Relaxed structures from a DFT study of Mg on Si's site at the Si core of the basal 90° Shockley partial in SiC (P63mc)

They can include metastable forms and reference structures, such as a clean host or a free molecule. Learned potentials proposed many of the starting structures, and made any amorphous part.

The defect in the dipole's cell (C448MgSi447, net moment 2 μB), relaxed in r2SCAN:
896
Lattice="19.5304 -20.1947 -1.4829 17.7455 20.1947 1.5496 0 0 12.3107" pbc="T T T"
C 7.01 -2.977 -0.086
Si 5.331 -2.254 -0.106
C 19.101 -17.966 -0.035
Si 20.901 -17.343 -0.036
C 15.691 -15.423 -0.014
C 20.983 -15.449 -0.011
Si 17.465 -14.799 -0.008
Si 22.776 -14.826 -0.004
C 17.502 -12.906 0.013
C 22.814 -12.92 0.022
Si 15.74 -12.273 0.015
Si 21.042 -12.286 0.02
Si 26.388 -12.316 0.046
C 10.434 -10.413 0.022
C 15.741 -10.395 0.033
C 21.053 -10.39 0.04
Si 13.969 -9.776 0.032
Si 19.274 -9.759 0.041
Si 24.618 -9.75 0.049
C 8.65 -7.95 0.002
Si 10.42 -7.355 0.036
C 31.809 -5.317 0.028
Si 6.933 -4.853 -0.036
Si 28.179 -4.583 0.038
C 33.731 -2.81 -0.007
C 28.17 -2.604 0.004
Si 31.968 -2.154 -0.019
C 26.397 -10.397 0.052
C 13.945 -7.899 0.05
C 19.251 -7.863 0.06
C 24.614 -7.832 0.064
C 29.969 -7.827 0.053
Si 15.697 -7.258 0.06
Si 21.022 -7.232 0.066
Si 26.398 -7.182 0.066
C 10.413 -5.506 0.06
C 15.647 -5.375 0.085
C 20.97 -5.34 0.087
C 26.383 -5.258 0.079
Si 12.138 -4.819 0.084
Si 17.393 -4.728 0.09
Si 22.738 -4.696 0.093
C 12.085 -2.933 0.132
C 17.28 -2.836 0.114
C 22.626 -2.8 0.12
Si 15.482 -2.22 0.125
Si 20.796 -2.19 0.116
Si 26.228 -2.082 0.131
C 20.589 -0.307 0.132
Si 18.774 0.321 0.126
Si 10.32 -2.408 0.155
C 15.258 -0.336 0.152
Si 13.428 0.278 0.198
Si 24.052 0.371 0.195
C 25.846 -0.226 0.299
C 9.898 -0.573 0.452
C 8.31 -0.557 1.099
C 29.625 -0.198 1.316
C 4.434 -2.871 1.445
Si 7.889 -2.391 1.44
Si 2.711 -2.208 1.446
C 2.928 -0.312 1.409
Si 4.758 0.294 1.363
Si 31.415 0.388 1.435
C 4.936 2.186 1.428
Si 6.777 2.768 1.437
Si 18.246 -17.33 1.507
C 23.656 -15.47 1.531
C 18.328 -15.439 1.527
Si 14.836 -14.773 1.528
Si 20.111 -14.81 1.531
C 14.861 -12.893 1.549
Si 7.767 -7.349 1.536
C 7.78 -5.492 1.518
C 30.997 -2.76 1.532
Si 34.668 -2.185 1.525
Si 29.21 -2.057 1.505
C 34.875 -0.289 1.491
Si 36.682 0.337 1.5
C 31.589 2.275 1.503
Si 33.364 2.885 1.514
Si 28.168 3.027 1.532
C 6.819 4.677 1.494
C 28.181 4.87 1.543
Si 29.95 5.456 1.541
Si 10.424 10.435 1.545
C 15.795 12.311 1.53
C 21.098 12.288 1.529
Si 17.584 12.931 1.525
Si 22.871 12.887 1.53
Si 12.239 12.972 1.529
C 17.64 14.828 1.503
C 22.907 14.766 1.507
Si 14.098 15.484 1.503
Si 19.435 15.454 1.496
C 19.55 17.354 1.466
Si 17.809 17.997 1.468
C 20.152 -12.912 1.555
C 25.487 -12.945 1.577
Si 13.096 -12.268 1.55
Si 18.385 -12.281 1.556
Si 23.712 -12.296 1.567
C 13.096 -10.404 1.565
C 18.391 -10.393 1.575
C 23.724 -10.389 1.583
Si 11.321 -9.804 1.562
Si 16.616 -9.763 1.576
Si 21.942 -9.755 1.583
Si 27.289 -9.75 1.595
C 11.306 -7.943 1.574
C 16.59 -7.874 1.596
C 21.928 -7.851 1.601
C 27.293 -7.82 1.601
Si 13.055 -7.296 1.591
Si 18.352 -7.243 1.602
Si 23.706 -7.212 1.606
Si 29.078 -7.175 1.59
C 13.021 -5.423 1.619
C 18.297 -5.355 1.625
C 23.665 -5.312 1.626
C 29.09 -5.237 1.578
Si 9.541 -4.917 1.601
Si 14.753 -4.752 1.628
Si 20.054 -4.715 1.63
Si 25.444 -4.651 1.629
Si 30.923 -4.663 1.564
C 10.51 2.085 1.649
C 21.253 2.223 1.646
C 26.434 2.388 1.637
Si 12.303 2.768 1.648
Si 17.702 2.835 1.64
Si 22.986 2.879 1.644
C 12.235 4.671 1.605
C 17.615 4.721 1.613
C 22.923 4.759 1.611
Si 8.626 5.286 1.562
Si 14.019 5.33 1.605
Si 19.379 5.363 1.609
Si 24.662 5.437 1.596
C 8.634 7.219 1.556
C 13.986 7.237 1.582
C 19.337 7.252 1.588
C 24.645 7.303 1.577
C 29.957 7.322 1.56
Si 12.2 7.863 1.572
Si 17.556 7.878 1.582
Si 22.867 7.9 1.577
Si 28.181 7.927 1.563
C 12.196 9.777 1.553
C 17.541 9.77 1.561
C 22.86 9.769 1.56
Si 15.769 10.406 1.553
Si 21.091 10.401 1.552
Si 26.398 10.383 1.562
C 9.558 -3.086 1.665
C 14.654 -2.86 1.661
C 19.938 -2.822 1.653
C 25.352 -2.75 1.664
Si 12.868 -2.26 1.681
Si 18.127 -2.203 1.654
Si 23.487 -2.161 1.665
C 17.926 -0.319 1.667
C 23.222 -0.283 1.714
Si 16.108 0.308 1.681
Si 21.42 0.337 1.679
C 15.94 2.199 1.651
C 12.579 -0.378 1.764
Si 10.705 0.185 1.892
Si 26.624 0.545 1.88
Si 7.492 0.207 2.746
Si 28.832 0.549 2.812
C 5.619 -0.356 2.873
C 19.099 -17.966 3.044
Si 20.901 -17.343 3.042
Si 6.933 -4.852 3.044
C 7.011 -2.976 2.992
Si 5.332 -2.251 2.972
C 32.235 -0.264 2.985
Si 2.071 0.324 2.958
Si 34.035 0.351 3.025
C 7.684 2.107 2.967
C 2.238 2.217 2.981
C 29.012 2.393 3.045
Si 4.055 2.827 2.976
Si 30.77 2.947 3.046
Si 5.93 5.332 3.034
C 14.971 14.843 3.044
C 20.285 14.815 3.039
Si 22.069 15.423 3.039
Si 16.776 15.467 3.038
C 16.89 17.367 3.012
C 15.69 -15.424 3.064
C 20.982 -15.449 3.067
Si 17.464 -14.799 3.069
Si 22.776 -14.826 3.073
C 17.501 -12.907 3.09
C 22.814 -12.921 3.1
Si 15.739 -12.273 3.092
Si 21.042 -12.286 3.098
Si 26.388 -12.316 3.124
C 10.445 -10.414 3.094
C 15.74 -10.396 3.11
C 21.053 -10.391 3.118
C 26.397 -10.397 3.13
Si 13.966 -9.777 3.11
Si 19.273 -9.76 3.118
Si 24.618 -9.75 3.127
C 8.653 -7.949 3.079
C 13.944 -7.899 3.128
C 19.251 -7.863 3.138
C 24.614 -7.832 3.142
C 29.969 -7.826 3.129
Si 10.421 -7.355 3.113
Si 15.697 -7.258 3.138
Si 21.022 -7.232 3.143
Si 26.397 -7.182 3.143
C 10.415 -5.506 3.137
C 31.809 -5.317 3.105
Si 28.178 -4.582 3.114
C 33.732 -2.811 3.071
C 28.167 -2.604 3.08
Si 31.968 -2.153 3.057
C 34.205 2.241 3.05
Si 9.544 2.692 3.139
C 9.527 4.626 3.119
C 25.548 4.832 3.135
C 30.815 4.817 3.073
Si 11.319 5.295 3.135
Si 16.709 5.351 3.146
Si 22.031 5.385 3.146
Si 27.301 5.472 3.092
C 11.307 7.219 3.113
C 16.666 7.248 3.122
C 21.997 7.267 3.122
C 27.298 7.328 3.1
Si 9.529 7.863 3.096
Si 14.88 7.871 3.116
Si 20.219 7.884 3.119
Si 25.52 7.918 3.113
C 9.532 9.788 3.085
C 14.869 9.771 3.092
C 20.203 9.767 3.083
C 25.518 9.775 3.102
Si 13.097 10.415 3.087
Si 18.434 10.406 3.092
Si 23.742 10.389 3.097
C 13.121 12.329 3.07
C 18.454 12.303 3.069
C 23.741 12.262 3.075
Si 14.917 12.944 3.065
Si 20.234 12.923 3.065
C 15.647 -5.375 3.163
C 20.969 -5.34 3.165
C 26.382 -5.259 3.157
Si 12.139 -4.818 3.161
Si 17.393 -4.728 3.168
Si 22.737 -4.696 3.171
C 12.086 -2.933 3.21
C 17.28 -2.836 3.192
C 22.622 -2.802 3.2
Si 10.321 -2.407 3.233
Si 15.482 -2.219 3.202
Si 20.793 -2.189 3.195
Si 26.225 -2.083 3.205
C 15.258 -0.335 3.23
C 20.58 -0.307 3.214
Si 18.771 0.322 3.206
C 13.246 2.169 3.2
C 18.607 2.211 3.184
C 23.869 2.258 3.188
Si 15.02 2.817 3.184
Si 20.358 2.849 3.179
Si 25.567 2.976 3.169
C 14.935 4.707 3.15
C 20.279 4.73 3.151
Si 13.428 0.278 3.276
Si 24.044 0.37 3.265
C 25.838 -0.226 3.368
C 9.899 -0.572 3.529
C 8.311 -0.555 4.176
C 29.619 -0.2 4.385
Si 4.758 0.294 4.441
C 4.436 -2.865 4.521
Si 7.892 -2.389 4.517
Si 2.711 -2.21 4.524
C 2.928 -0.312 4.488
Si 31.408 0.388 4.503
C 4.937 2.187 4.506
Si 6.777 2.768 4.515
C 19.548 17.366 4.538
Si 17.806 18.002 4.545
C 17.998 19.899 4.523
Si 18.244 -17.33 4.585
C 23.656 -15.47 4.608
C 18.327 -15.439 4.605
Si 14.835 -14.773 4.605
Si 20.111 -14.81 4.609
C 14.86 -12.893 4.627
C 20.151 -12.912 4.632
Si 13.095 -12.269 4.628
Si 18.384 -12.281 4.633
Si 23.712 -12.296 4.645
C 13.094 -10.405 4.645
Si 11.318 -9.805 4.641
Si 7.763 -7.351 4.614
C 7.783 -5.491 4.596
Si 30.923 -4.664 4.641
C 30.994 -2.761 4.608
Si 34.666 -2.186 4.604
Si 29.207 -2.059 4.578
C 34.866 -0.289 4.574
Si 36.678 0.337 4.581
C 31.586 2.274 4.578
Si 33.362 2.885 4.589
Si 28.167 3.027 4.599
C 6.819 4.677 4.572
C 28.183 4.869 4.618
Si 8.626 5.286 4.639
Si 29.951 5.455 4.615
C 8.634 7.219 4.634
C 29.96 7.32 4.636
Si 12.202 7.863 4.649
Si 28.185 7.926 4.639
C 12.201 9.778 4.63
C 17.524 9.77 4.622
C 22.865 9.77 4.638
Si 10.427 10.435 4.622
Si 15.759 10.41 4.626
Si 21.102 10.413 4.612
Si 26.413 10.382 4.636
C 15.793 12.313 4.606
C 21.098 12.295 4.606
Si 17.583 12.936 4.604
Si 22.874 12.886 4.615
Si 12.24 12.972 4.607
C 17.638 14.832 4.578
C 22.908 14.768 4.586
Si 14.099 15.483 4.581
Si 19.43 15.469 4.568
C 25.487 -12.945 4.655
C 18.39 -10.393 4.653
C 23.724 -10.39 4.661
Si 16.615 -9.764 4.654
Si 21.942 -9.756 4.661
Si 27.289 -9.75 4.672
C 11.305 -7.944 4.653
C 16.59 -7.875 4.674
C 21.928 -7.851 4.679
C 27.294 -7.821 4.678
Si 13.054 -7.297 4.669
Si 18.352 -7.243 4.68
Si 23.705 -7.213 4.684
Si 29.078 -7.176 4.667
C 13.021 -5.424 4.697
C 18.297 -5.355 4.703
C 23.665 -5.312 4.704
C 29.09 -5.239 4.654
Si 9.542 -4.917 4.678
Si 14.752 -4.752 4.706
Si 20.054 -4.715 4.708
Si 25.444 -4.652 4.705
C 9.56 -3.085 4.742
C 14.654 -2.86 4.739
C 19.937 -2.822 4.732
C 25.351 -2.75 4.741
Si 18.126 -2.202 4.733
Si 23.486 -2.162 4.742
C 17.924 -0.318 4.748
C 10.51 2.085 4.726
C 15.939 2.199 4.729
C 21.252 2.226 4.724
C 26.433 2.387 4.706
Si 12.304 2.768 4.726
Si 17.701 2.834 4.719
Si 22.986 2.88 4.718
C 12.236 4.671 4.683
C 17.613 4.72 4.691
C 22.925 4.758 4.688
Si 14.02 5.331 4.683
Si 19.378 5.353 4.684
Si 24.664 5.435 4.673
C 13.989 7.238 4.659
C 19.331 7.238 4.651
C 24.647 7.301 4.656
Si 17.554 7.879 4.657
Si 22.869 7.901 4.661
Si 12.868 -2.26 4.759
C 12.579 -0.378 4.841
C 23.22 -0.283 4.791
Si 16.107 0.308 4.761
Si 21.416 0.338 4.757
Si 26.615 0.546 4.931
Si 10.705 0.186 4.97
Si 7.492 0.207 5.824
Si 28.818 0.555 5.863
Si 5.333 -2.251 6.05
C 5.619 -0.355 5.952
Si 2.071 0.323 6.036
C 7.685 2.107 6.045
C 20.09 9.688 5.975
C 19.099 -17.966 6.121
Si 20.901 -17.343 6.12
C 15.687 -15.423 6.142
C 20.982 -15.449 6.144
Si 17.464 -14.799 6.147
Si 6.938 -4.842 6.119
C 7.016 -2.967 6.068
C 33.726 -2.808 6.149
Si 31.959 -2.156 6.135
C 32.205 -0.263 6.07
Si 34.026 0.353 6.108
C 2.238 2.216 6.059
C 34.199 2.241 6.129
C 29.01 2.392 6.117
Si 4.055 2.827 6.053
Si 30.768 2.949 6.118
Si 5.93 5.332 6.112
C 13.122 12.33 6.148
C 18.451 12.309 6.143
Si 14.919 12.944 6.145
C 14.972 14.844 6.123
C 20.275 14.845 6.098
Si 22.067 15.429 6.117
Si 16.779 15.466 6.118
C 16.89 17.368 6.091
Si 22.776 -14.826 6.151
C 17.5 -12.907 6.168
C 22.814 -12.921 6.178
Si 15.738 -12.274 6.169
Si 21.042 -12.286 6.176
Si 26.388 -12.316 6.201
C 10.44 -10.416 6.178
C 15.739 -10.396 6.188
C 21.052 -10.391 6.195
C 26.397 -10.397 6.207
Si 13.965 -9.777 6.188
Si 19.273 -9.76 6.196
Si 24.618 -9.75 6.204
C 8.651 -7.952 6.158
C 13.943 -7.9 6.206
C 19.251 -7.863 6.216
C 24.614 -7.832 6.219
C 29.97 -7.826 6.207
Si 10.418 -7.357 6.191
Si 15.696 -7.258 6.215
Si 21.022 -7.232 6.221
Si 26.397 -7.184 6.221
C 10.414 -5.507 6.216
C 15.646 -5.375 6.241
C 20.97 -5.34 6.243
C 26.381 -5.26 6.234
C 31.808 -5.315 6.184
Si 12.138 -4.819 6.239
Si 17.392 -4.728 6.246
Si 22.737 -4.696 6.249
Si 28.177 -4.588 6.19
C 28.164 -2.61 6.155
Si 9.544 2.692 6.217
Si 25.571 2.973 6.236
C 9.527 4.626 6.197
C 14.936 4.709 6.228
C 20.279 4.733 6.231
C 25.554 4.822 6.21
C 30.813 4.817 6.15
Si 11.32 5.296 6.212
Si 16.71 5.353 6.226
Si 22.035 5.384 6.225
Si 27.304 5.469 6.168
C 11.308 7.219 6.19
C 16.669 7.251 6.201
C 22.003 7.262 6.201
C 27.306 7.323 6.176
Si 9.53 7.863 6.173
Si 14.884 7.873 6.195
Si 20.221 7.856 6.2
Si 25.527 7.917 6.193
C 9.533 9.788 6.162
C 14.875 9.774 6.174
C 25.548 9.773 6.163
Si 13.101 10.415 6.167
Si 18.407 10.417 6.166
Si 23.76 10.376 6.191
C 23.744 12.259 6.153
Si 20.238 12.949 6.152
C 12.085 -2.933 6.288
C 17.28 -2.836 6.27
C 22.625 -2.801 6.279
Si 10.32 -2.407 6.311
Si 15.482 -2.22 6.28
Si 20.794 -2.189 6.274
Si 26.227 -2.094 6.279
C 15.258 -0.335 6.308
C 20.584 -0.306 6.294
Si 18.772 0.322 6.285
Si 24.034 0.375 6.336
C 13.246 2.17 6.278
C 18.608 2.212 6.262
C 23.871 2.258 6.265
Si 15.02 2.817 6.263
Si 20.359 2.852 6.259
C 25.843 -0.228 6.433
Si 13.428 0.278 6.354
C 9.899 -0.572 6.607
C 8.311 -0.554 7.256
C 29.533 -0.196 7.475
Si 4.759 0.294 7.519
C 4.435 -2.866 7.601
Si 7.891 -2.388 7.596
Si 2.711 -2.21 7.605
C 2.928 -0.312 7.566
C 34.869 -0.289 7.647
Si 31.4 0.405 7.594
C 4.937 2.186 7.584
Si 6.778 2.768 7.593
C 6.819 4.677 7.649
C 19.55 17.361 7.622
Si 17.809 17.999 7.624
C 18 19.897 7.599
Si 18.245 -17.33 7.662
C 23.656 -15.47 7.686
C 18.327 -15.439 7.682
Si 14.835 -14.773 7.685
Si 20.111 -14.81 7.687
C 14.859 -12.894 7.705
C 20.151 -12.912 7.71
C 25.487 -12.945 7.732
Si 13.094 -12.269 7.707
Si 18.384 -12.281 7.711
Si 23.712 -12.296 7.722
C 13.093 -10.405 7.723
C 18.39 -10.393 7.73
C 23.724 -10.39 7.739
Si 11.317 -9.805 7.721
Si 16.615 -9.763 7.731
Si 21.942 -9.755 7.738
Si 27.29 -9.751 7.749
C 11.305 -7.944 7.731
Si 7.759 -7.353 7.688
Si 13.053 -7.297 7.747
Si 29.078 -7.178 7.744
C 7.782 -5.492 7.673
C 29.089 -5.24 7.731
Si 30.92 -4.664 7.718
C 30.985 -2.753 7.687
Si 34.666 -2.186 7.681
Si 29.188 -2.076 7.662
Si 36.68 0.337 7.656
C 31.577 2.281 7.658
Si 33.361 2.888 7.669
Si 28.174 3.021 7.675
C 28.182 4.861 7.698
Si 8.626 5.286 7.717
Si 29.951 5.454 7.694
C 8.634 7.219 7.711
C 13.99 7.239 7.736
C 19.338 7.252 7.746
C 24.67 7.269 7.733
C 29.959 7.318 7.715
Si 12.204 7.863 7.727
Si 17.561 7.883 7.737
Si 22.897 7.905 7.737
Si 28.184 7.924 7.718
C 23.026 9.704 7.703
C 12.201 9.778 7.707
C 17.543 9.773 7.718
Si 10.427 10.435 7.7
Si 15.774 10.408 7.712
Mg 21.096 10.406 7.737
Si 26.402 10.378 7.718
C 15.794 12.312 7.686
C 21.089 12.465 7.668
Si 17.587 12.93 7.687
Si 22.853 12.902 7.68
Si 12.24 12.972 7.685
C 17.642 14.828 7.66
C 22.923 14.791 7.662
Si 14.098 15.484 7.659
Si 19.437 15.459 7.652
C 16.59 -7.875 7.751
C 21.928 -7.851 7.757
C 27.293 -7.821 7.756
Si 18.352 -7.243 7.758
Si 23.706 -7.213 7.761
C 13.021 -5.424 7.774
C 18.297 -5.356 7.78
C 23.666 -5.312 7.782
Si 9.541 -4.918 7.756
Si 14.752 -4.752 7.784
Si 20.054 -4.715 7.786
Si 25.446 -4.653 7.784
C 9.559 -3.085 7.821
C 14.653 -2.86 7.817
C 19.937 -2.823 7.81
C 25.359 -2.748 7.822
Si 12.868 -2.26 7.837
Si 18.126 -2.203 7.811
Si 23.491 -2.164 7.822
C 17.924 -0.319 7.825
Si 16.107 0.308 7.838
Si 21.422 0.339 7.837
C 10.51 2.085 7.804
C 15.94 2.2 7.807
C 21.256 2.225 7.802
C 26.441 2.379 7.786
Si 12.304 2.769 7.803
Si 17.702 2.837 7.797
Si 22.989 2.882 7.798
C 12.236 4.672 7.761
C 17.615 4.722 7.769
C 22.928 4.756 7.767
Si 14.021 5.331 7.761
Si 19.38 5.366 7.768
Si 24.675 5.423 7.751
C 12.579 -0.378 7.919
C 23.238 -0.282 7.873
Si 10.705 0.185 8.047
Si 26.561 0.553 7.974
Si 7.492 0.208 8.902
C 5.62 -0.356 9.03
Si 28.898 0.567 9.029
C 7.01 -2.977 9.146
Si 5.332 -2.252 9.127
C 32.217 -0.261 9.137
Si 2.072 0.323 9.113
C 7.685 2.107 9.123
C 2.238 2.216 9.136
Si 4.055 2.827 9.131
C 19.1 -17.966 9.198
Si 20.901 -17.343 9.197
C 15.69 -15.423 9.22
C 20.983 -15.449 9.222
Si 17.465 -14.798 9.225
Si 22.776 -14.826 9.229
C 17.501 -12.906 9.246
Si 15.739 -12.273 9.248
C 8.65 -7.95 9.236
Si 6.931 -4.854 9.195
C 33.727 -2.808 9.226
C 28.172 -2.618 9.24
Si 31.961 -2.154 9.212
Si 34.033 0.353 9.179
C 34.2 2.242 9.205
C 29.001 2.393 9.208
Si 30.774 2.953 9.209
C 30.811 4.817 9.231
Si 5.93 5.332 9.189
Si 27.305 5.469 9.249
C 9.533 9.788 9.239
Si 13.101 10.415 9.244
Si 23.749 10.374 9.23
C 13.121 12.329 9.226
C 18.452 12.299 9.228
C 23.738 12.258 9.224
Si 14.919 12.943 9.222
Si 20.236 12.933 9.202
C 14.972 14.844 9.2
C 20.278 14.837 9.21
Si 22.067 15.426 9.19
Si 16.78 15.465 9.195
C 16.89 17.368 9.169
C 22.814 -12.92 9.255
Si 21.042 -12.286 9.253
Si 26.388 -12.316 9.279
C 10.442 -10.414 9.261
C 15.739 -10.396 9.266
C 21.053 -10.39 9.273
C 26.397 -10.397 9.285
Si 13.966 -9.777 9.266
Si 19.273 -9.76 9.273
Si 24.618 -9.75 9.282
C 13.943 -7.899 9.284
C 19.251 -7.863 9.293
C 24.614 -7.832 9.297
C 29.969 -7.826 9.285
Si 10.419 -7.355 9.269
Si 15.697 -7.258 9.293
Si 21.022 -7.232 9.299
Si 26.397 -7.184 9.299
C 10.414 -5.506 9.294
C 15.646 -5.375 9.318
C 20.97 -5.34 9.32
C 26.383 -5.261 9.312
C 31.808 -5.315 9.26
Si 12.139 -4.819 9.317
Si 17.392 -4.728 9.323
Si 22.738 -4.697 9.327
Si 28.18 -4.592 9.271
C 17.279 -2.836 9.348
C 18.609 2.211 9.339
C 23.878 2.26 9.343
Si 9.544 2.692 9.295
Si 15.02 2.817 9.34
Si 20.359 2.853 9.336
Si 25.578 2.971 9.339
C 9.527 4.626 9.274
C 14.935 4.708 9.306
C 20.278 4.732 9.311
C 25.557 4.82 9.293
Si 11.32 5.296 9.29
Si 16.71 5.353 9.303
Si 22.031 5.39 9.301
C 11.309 7.219 9.267
C 16.67 7.25 9.279
C 21.996 7.265 9.276
C 27.306 7.323 9.257
Si 9.53 7.863 9.251
Si 14.885 7.873 9.273
Si 20.207 7.889 9.301
Si 25.526 7.916 9.264
C 14.873 9.773 9.252
C 25.541 9.773 9.273
Si 18.436 10.391 9.275
C 12.085 -2.934 9.365
C 22.625 -2.802 9.355
Si 10.32 -2.408 9.389
Si 15.482 -2.22 9.357
Si 20.794 -2.19 9.351
Si 26.249 -2.1 9.361
C 15.257 -0.336 9.385
C 20.585 -0.307 9.37
Si 13.428 0.278 9.431
Si 18.772 0.322 9.362
Si 24.06 0.383 9.418
C 13.246 2.17 9.355
C 20.105 9.697 9.401
C 25.929 -0.221 9.524
C 9.898 -0.573 9.685
C 8.31 -0.557 10.332
C 2.929 -0.313 10.643
C 29.618 -0.201 10.562
Si 4.759 0.294 10.596
Si 18.246 -17.329 10.74
C 4.434 -2.872 10.678
Si 7.889 -2.392 10.672
Si 2.711 -2.21 10.682
Si 29.209 -2.069 10.742
C 34.871 -0.289 10.722
Si 36.681 0.336 10.732
Si 31.424 0.393 10.676
C 4.937 2.186 10.661
C 31.585 2.278 10.737
Si 6.777 2.768 10.671
Si 33.364 2.887 10.748
C 6.819 4.677 10.727
C 17.639 14.829 10.739
C 22.906 14.763 10.739
Si 14.098 15.484 10.736
Si 19.432 15.463 10.734
C 19.548 17.363 10.705
Si 17.807 18 10.703
C 18 19.898 10.676
C 23.656 -15.469 10.763
C 18.328 -15.439 10.76
Si 14.836 -14.772 10.763
Si 20.111 -14.81 10.764
C 14.861 -12.892 10.784
C 20.152 -12.911 10.788
C 25.487 -12.945 10.81
Si 13.095 -12.267 10.786
Si 18.385 -12.281 10.789
Si 23.712 -12.296 10.8
C 13.095 -10.404 10.802
C 18.391 -10.393 10.808
C 23.724 -10.389 10.816
Si 11.319 -9.804 10.799
Si 16.616 -9.763 10.809
Si 21.942 -9.755 10.816
Si 27.289 -9.751 10.827
C 11.305 -7.943 10.808
C 16.59 -7.875 10.829
C 21.928 -7.851 10.834
C 27.293 -7.821 10.834
Si 7.764 -7.35 10.766
Si 13.054 -7.296 10.825
Si 18.352 -7.243 10.835
Si 23.706 -7.213 10.839
Si 29.078 -7.177 10.824
C 7.779 -5.493 10.751
C 29.091 -5.24 10.812
Si 9.54 -4.918 10.833
Si 30.924 -4.665 10.798
C 30.996 -2.76 10.766
Si 34.666 -2.185 10.759
Si 28.166 3.03 10.777
C 12.236 4.671 10.838
C 17.61 4.715 10.847
C 22.925 4.757 10.843
C 28.183 4.869 10.779
Si 8.626 5.286 10.794
Si 14.02 5.331 10.838
Si 24.664 5.434 10.828
Si 29.951 5.457 10.777
C 8.634 7.219 10.789
C 13.989 7.238 10.814
C 19.327 7.224 10.838
C 24.647 7.299 10.808
C 29.96 7.321 10.794
Si 12.203 7.863 10.804
Si 17.557 7.88 10.82
Si 22.866 7.901 10.805
Si 28.184 7.926 10.797
C 12.201 9.778 10.785
C 17.512 9.77 10.811
C 22.855 9.767 10.788
Si 10.427 10.435 10.777
Si 15.761 10.406 10.795
Si 21.067 10.384 10.784
Si 26.407 10.382 10.799
C 15.792 12.312 10.765
C 21.094 12.282 10.758
Si 17.585 12.93 10.757
Si 22.866 12.878 10.755
Si 12.24 12.972 10.762
C 13.021 -5.423 10.852
C 18.297 -5.356 10.858
C 23.667 -5.311 10.859
Si 14.752 -4.752 10.862
Si 20.054 -4.715 10.863
Si 25.446 -4.651 10.862
C 9.558 -3.086 10.899
C 14.653 -2.86 10.894
C 19.937 -2.823 10.886
C 25.36 -2.746 10.895
Si 12.868 -2.26 10.914
Si 18.126 -2.203 10.888
Si 23.494 -2.164 10.896
C 17.925 -0.319 10.901
C 23.249 -0.283 10.942
Si 16.107 0.307 10.915
Si 21.428 0.339 10.908
C 10.51 2.085 10.882
C 15.938 2.197 10.884
C 21.256 2.225 10.878
C 26.438 2.385 10.879
Si 12.304 2.768 10.881
Si 17.7 2.833 10.874
Si 22.989 2.881 10.88
Si 19.375 5.354 10.85
C 12.579 -0.378 10.997
Si 10.705 0.185 11.125
Si 26.64 0.551 11.138
Si 7.492 0.206 11.979
C 5.619 -0.358 12.107
Si 28.841 0.555 12.071
C 32.236 -0.264 12.219
Si 2.072 0.324 12.19
C 7.684 2.106 12.2
C 2.238 2.217 12.214
Si 4.055 2.827 12.208
C 16.889 17.367 12.247
Si 34.038 0.352 12.259
C 34.205 2.241 12.283
C 29.015 2.397 12.285
Si 30.773 2.951 12.287
C 30.816 4.819 12.309
Si 5.93 5.332 12.267
Si 27.301 5.473 12.328
C 11.308 7.219 12.345
C 27.298 7.329 12.334
Si 9.529 7.863 12.328
Si 25.519 7.918 12.342
C 9.533 9.788 12.317
C 14.864 9.772 12.335
C 25.515 9.775 12.337
Si 13.096 10.415 12.324
Si 18.432 10.4 12.327
Si 23.734 10.387 12.32
C 13.12 12.33 12.304
C 18.454 12.3 12.303
C 23.739 12.261 12.307
Si 14.917 12.944 12.299
Si 20.235 12.916 12.29
C 14.97 14.844 12.278
C 20.285 14.811 12.275
Si 22.068 15.421 12.268
Si 16.777 15.466 12.272
C 13.245 2.169 12.433
C 18.608 2.21 12.416
C 23.871 2.258 12.423
Si 9.544 2.691 12.372
Si 15.019 2.816 12.417
Si 20.36 2.848 12.414
Si 25.569 2.976 12.413
C 9.527 4.626 12.352
C 14.934 4.707 12.384
C 20.28 4.726 12.389
C 25.548 4.832 12.37
Si 11.319 5.295 12.367
Si 16.708 5.351 12.38
Si 22.03 5.384 12.378
C 16.663 7.247 12.36
C 21.996 7.266 12.354
Si 14.88 7.872 12.352
Si 20.215 7.883 12.354
C 20.203 9.765 12.356
C 18.002 19.896 13.753
